DFT results

| crystal | symmetry | case | functional | result | experimental value |
|---|---|---|---|---|---|
| RbCr5Te8 | C2/m | - | r2SCAN | D_calc 5.82 g cm⁻³; ΔE vs. competing phases -9 meV atom⁻¹; E_coh 3.18 eV/atom; DOS at EF 0.20 per eV per atom | - |
| V2NaO5F | I212121 | - | r2SCAN | D_calc 3.00 g cm⁻³; ΔE vs. competing phases 183 meV atom⁻¹; E_coh 5.26 eV/atom | - |
| Mn3Ni4YO12 | Im-3 | - | r2SCAN | D_calc 5.98 g cm⁻³; ΔE vs. competing phases 141 meV atom⁻¹; E_coh 5.13 eV/atom; DOS at EF 0.11 per eV per atom | - |
| TlAuTe | Pmma | - | r2SCAN+rVV10 | D_calc 9.69 g cm⁻³; ΔE vs. competing phases 3 meV atom⁻¹; E_coh 3.10 eV/atom; DOS at EF 0.07 per eV per atom | - |
| RhGdH3 | Pm-3m | - | r2SCAN | D_calc 8.82 g cm⁻³; E_coh 3.91 eV/atom; DOS at EF 0.31 per eV per atom | - |
| Rh2Co3Fe11 | Pm-3m | - | r2SCAN | D_calc 8.61 g cm⁻³; ΔE vs. competing phases 30 meV atom⁻¹; E_coh 4.92 eV/atom; DOS at EF 0.45 per eV per atom | - |
| InCs2Cl5 | P4/mmm | - | r2SCAN+rVV10 | D_calc 3.36 g cm⁻³; ΔE vs. competing phases 25 meV atom⁻¹; E_coh 3.32 eV/atom | - |
| rock-salt VH | Fm-3m | - | PBE | D_calc 5.63 g cm⁻³; ΔE vs. competing phases 23 meV atom⁻¹; E_coh 3.98 eV/atom; DOS at EF 0.84 per eV per atom | VH (phase not stated): density 5.4 g/cm³ |
| RhNiMg2 | Fm-3m | - | r2SCAN | D_calc 6.15 g cm⁻³; ΔE vs. competing phases 18 meV atom⁻¹; E_coh 3.70 eV/atom; DOS at EF 0.43 per eV per atom | - |
| TiCdTeO6 | P312 | - | r2SCAN+rVV10 | D_calc 5.82 g cm⁻³; ΔE vs. competing phases -14 meV atom⁻¹; E_coh 4.84 eV/atom | - |
| orthorhombic perovskite RuPbO3 | Pnma | - | r2SCAN | D_calc 9.56 g cm⁻³; ΔE vs. competing phases 101 meV atom⁻¹; E_coh 4.66 eV/atom; DOS at EF 0.27 per eV per atom | - |
| Hf2LuNaO4F4 | I-42m | - | r2SCAN | D_calc 8.21 g cm⁻³; ΔE vs. competing phases 133 meV atom⁻¹; E_coh 6.50 eV/atom | - |
| CrS | P63/mmc | - | r2SCAN | D_calc 4.37 g cm⁻³; E_coh 4.09 eV/atom; DOS at EF 0.401 per eV per atom | density 4.85 g/cm³ (hexagonal); CrS (phase not stated): cohesive energy 824 kJ/mol (heats of formation) |
| In2KRbSe4 | P4/mcc | - | r2SCAN+rVV10 | D_calc 4.83 g cm⁻³; ΔE vs. competing phases 1 meV atom⁻¹; E_coh 3.34 eV/atom | - |
| AgAcO2 | R-3m | - | r2SCAN | D_calc 7.18 g cm⁻³; ΔE vs. competing phases 8 meV atom⁻¹; E_coh 5.34 eV/atom | - |
| CaNpF5 | Cc | - | r2SCAN | D_calc 6.92 g cm⁻³; ΔE vs. competing phases 77 meV atom⁻¹; E_coh 5.70 eV/atom | - |
| CuErSi | P63/mmc | - | r2SCAN | D_calc 7.99 g cm⁻³; ΔE vs. competing phases -57 meV atom⁻¹; DOS at EF 0.32 per eV per atom | - |
| GaFe3N | R-3m | - | r2SCAN | D_calc 7.49 g cm⁻³; ΔE vs. competing phases 175 meV atom⁻¹; E_coh 4.41 eV/atom; DOS at EF 0.19 per eV per atom | - |
| Zr2PSe2 | R-3m | - | r2SCAN+rVV10 | D_calc 5.50 g cm⁻³; ΔE vs. competing phases 5 meV atom⁻¹; E_coh 5.75 eV/atom; DOS at EF 0.30 per eV per atom | - |
| Mn4NBr5 | I41/a | - | r2SCAN+U+rVV10 | D_calc 4.09 g cm⁻³; ΔE vs. competing phases 97 meV atom⁻¹ | - |
| LiCeMg4 | F-43m | - | PBE | D_calc 2.61 g cm⁻³; ΔE vs. competing phases 119 meV atom⁻¹; E_coh 1.92 eV/atom; DOS at EF 1.60 per eV per atom | - |
| Cu2CaO3 | Pmmn | - | PBE | D_calc 4.65 g cm⁻³; ΔE vs. competing phases 32 meV atom⁻¹; E_coh 4.41 eV/atom | - |
| α-LaB3O6 | - | NSP calculation | PBE | D_calc 4.10 g cm⁻³; E_coh 6.93 eV/atom | LaB3O6 (C2/c): density 4.2 g/cm³ (single crystal, X-ray density, X-ray diffraction) |
| AlFeK2O4 | Pc | - | PBE | D_calc 2.93 g cm⁻³; ΔE vs. competing phases 67 meV atom⁻¹; E_coh 4.79 eV/atom | - |